Simulation summary

According to optB88-vdW//rev-vdW-DF2, MoOF4(ads) on CO-precovered Mo(110) with a CO areal density of 10.7 × 10^14 cm⁻² (surface cell area 1.12 nm²) (remark: a rough estimate, and no saddle; the path's top lies elsewhere) has an energy for the molecule to squeeze through the adlayer, with the gas-phase molecule as zero of 0.35 eV.
At the r2SCAN+rVV10//rev-vdW-DF2 level, H2* on Al/Rh-terminated RhAl(110) precovered with 4.9 I*/nm² (surface cell area 1.01 nm²) (remark: a rough estimate, and no saddle) shows an energy for the molecule to squeeze through the adlayer, with the gas-phase molecule as zero of 0.24 eV.
According to rev-vdW-DF2, TaCl5 on Al-terminated Al3Ta(110) with 3.6 preadsorbed CH3CH(CH2)CH3 per nm² (surface cell area 1.4 nm²) (remark: a rough estimate, and no saddle; the path's top lies elsewhere) has an energy for the molecule to squeeze through the adlayer, with the gas-phase molecule as zero of 0.70 eV.
At the r2SCAN+rVV10//rev-vdW-DF2 level, Si3H8* on NbSi2(10-12) (Si-terminated) with 9.1 Cl per nm² pre-adsorbed (surface cell area 1.53 nm²) (remark: the layer has a lower arrangement that the search missed; the search may have missed a lower arrangement of the layer; may include a further rebuilding of the surface; a rough estimate, and no saddle) shows an energy for the molecule to squeeze through the adlayer, with the gas-phase molecule as zero of 1.51 eV.
According to RPBE//rev-vdW-DF2, the Al(C2H5)3/Al3Sc(111) adsorption system (Al/Sc-terminated, 3.4 N(CH3)2/nm² preadsorbed) (surface cell area 1.16 nm²) (remark: a rough estimate, and no saddle) has an energy for the molecule to squeeze through the adlayer, with the gas-phase molecule as zero of 0.69 eV.
At the r2SCAN+rVV10//rev-vdW-DF2 level, TiBr4 on Al-terminated Al3Ti(110) with 7.1 preadsorbed CH3 per nm² (surface cell area 1.4 nm²) (remark: the layer has a lower arrangement that the search missed; the search may have missed a lower arrangement of the layer; the layer is metastable; a rough estimate, and no saddle) shows an energy for the molecule to squeeze through the adlayer, with the gas-phase molecule as zero of 0.80 eV.
At the rev-vdW-DF2 level, MoCl5 adsorbed on Si-terminated tetragonal MoSi2(112) precovered with 6.5 CH3 per nm² (surface cell area 1.24 nm²) (remark: the layer has a lower arrangement that the search missed; may include a further rebuilding of the surface; a rough estimate, and no saddle; the path's top lies elsewhere) shows an energy for the molecule to squeeze through the adlayer, with the gas-phase molecule as zero of 0.27 eV.
At the rev-vdW-DF2 level, Rh(CH2CHCH2)(CO)2/RhSi(011) (MnP-type, b < a < c setting, Si-terminated) with 7.6 I/nm² preadsorbed (surface cell area 1.58 nm²) (remark: a rough estimate, and no saddle; the path's top lies elsewhere) shows an energy for the molecule to squeeze through the adlayer, with the gas-phase molecule as zero of 1.38 eV.
According to rev-vdW-DF2, Ru(CO)5 on Al-terminated RuAl(100) with 5.0 preadsorbed C2H5 per nm² (surface cell area 1.61 nm²) (remark: a rough estimate, and no saddle) has an energy for the molecule to squeeze through the adlayer, with the gas-phase molecule as zero of 0.87 eV.